{"formula": "low-density a-InGaZnO4 model with ρ = 5.53 g·cm⁻³", "case": "H atom (neighbours Ga at 1.68 Å (which has 3 O), In at 1.92 Å (4 O); nearest O at 2.67 and 2.71 Å) at an O vacancy holding one H (charge 0; as H on metal; the missing O was bonded to 3 In and 1 Ga; nearest metals In at 1.9 Å, Zn at 2.1 Å, In at 2.3 Å, Ga at 3.0 Å and Ga at 3.5 Å)", "xc": "LAK on r2SCAN geometries", "remark": "a learned potential made the glass; this form is never the stable one in HSE06", "Ns↑ − Ns↓ in the atom's PAW sphere [electrons]": 0.002}